Computed values

AuNb4Ta3 (Pmmm) by r²SCAN => formation energy from the elements -0.03 eV per atom